First-principles data

bare monoclinic HfO2(-111), Si atom (in CH3Cl2Si; bonded to C and 2 Cl, and to O of the surface) of reacted SiMeCl3 (split into CH3Cl2Si (on Hf and O) and Cl (on Hf)), coverage 0.76 per nm²
functional: r2SCAN+rVV10
remark: other products may be lower
bond length Si-C: 1.83 Å
shortest bond length Si-Cl: 2.09 Å
longest bond length Si-Cl: 2.11 Å
bond length Si-O (to the surface): 1.61 Å
height above the adsorbate-free surface's top heavy atom: 1.6 Å